## orthorhombic CrGe2 (space group Pnma), (001) surface, 4.1 Å film
DFT-LDA results
remark: doubtful: it includes the strain energy of another functional's geometry
surface energy: 1.99 J/m2

## monoclinic Cr2CoSe4 (space group C2/m), (110) surface, 6.8 Å film
r2SCAN+rVV10 results
remark: doubtful: it includes the strain energy of another functional's geometry
surface energy: 0.94 J/m2

## monoclinic BiRuSb (space group P2_1/c), (010) surface, 13.6 Å film
SCAN+rVV10 results
remark: doubtful: it includes the strain energy of another functional's geometry
surface energy: 1.27 J/m2

## KNaZnO2 (space group C2/c), (110) surface, 9.7 Å film
HSE results
surface energy: 0.57 J/m2

## tetragonal ZnAuTi4 (space group P4/mmm), (110) surface, 6.4 Å film
BLYP results
remark: doubtful: it includes the strain energy of another functional's geometry
surface energy: 1.71 J/m2

## BaMgAuGa2 (space group Imm2), (100) surface, 8.9 Å film
HISS+SOC results
remark: doubtful: it includes the strain energy of another functional's geometry
surface energy: 0.88 J/m2

## tetragonal Ga3CuBa (space group I4mm), (100) surface, 8.8 Å film
r²SCAN results
surface energy: 0.84 J/m2

## monoclinic OsLi3O4 (space group C2/m), (010) surface, 7.2 Å film
r²SCAN results
remark: not the ground state
surface energy: 1.15 J/m2

## hexagonal Ti3Zr3SiAs2 (space group P-62m), (10-10) surface, 12.0 Å film
MACE-MPA-0 (machine-learned potential) results
surface energy: 1.64 J/m2

## orthorhombic W2VSi6 (space group Immm), (010) surface, 7.8 Å film
PET-OMat-S (machine-learned potential) results
surface energy: 2.25 J/m2

## monoclinic MgSr8Ba2 (space group C2/m), (001) surface, 8.7 Å film
HSE12s results
remark: doubtful: it includes the strain energy of another functional's geometry
surface energy: 0.44 J/m2

## BaPdSn (space group P213), (110) surface, 10.0 Å film
AM05 results
remark: doubtful: it includes the strain energy of another functional's geometry
surface energy: 0.76 J/m2

## AgCuSn (space group F-43m), (110) surface, 8.6 Å film
r²SCAN results
surface energy: 0.85 J/m2

## SrO2 (space group Immm), (100) surface, 10.5 Å film
MACE-MPA-0 (machine-learned potential) results
surface energy: 0.76 J/m2

## orthorhombic Pt2ZrMg3 (space group Pmc2_1), (110) surface, 11.2 Å film
PET-OMat-S (machine-learned potential) results
surface energy: 1.27 J/m2

## cubic ZnRhScMg (space group F-43m), (110) surface, 9.0 Å film
r²SCAN results
surface energy: 1.25 J/m2

## tetragonal CuMgBa (space group P4/nmm), (101) surface, 7.8 Å film
PET-OMat-S (machine-learned potential) results
surface energy: 0.45 J/m2

## SrAuP (space group P213), (001) surface, 13.1 Å film
GGA-PBEsol results
surface energy: 0.81 J/m2

## tetragonal AgNiMg2 (space group P4/mmm), (110) surface, 6.5 Å film
r²SCAN results
surface energy: 1.14 J/m2

## orthorhombic MoTa2Ti (space group Immm), (010) surface, 9.2 Å film
PET-MAD-S 1.6 (machine-learned potential) results
surface energy: 2.61 J/m2

## Ga4AlAs5 (space group Imm2), (100) surface, 8.1 Å film
r²SCAN results
surface energy: 0.75 J/m2

## tetragonal Mo4W2Ta (space group I4mm), (110) surface, 8.9 Å film
HSE results
remark: doubtful: it includes the strain energy of another functional's geometry
surface energy: 3.42 J/m2

## monoclinic AcHO2 (space group P2_1), (100) surface, 17.0 Å film
GGA-PBEsol results
surface energy: 0.54 J/m2

## triclinic Ag2Au4Pd5 (space group P-1), (010) surface, 14.5 Å film
GGA-PBEsol results
surface energy: 1.59 J/m2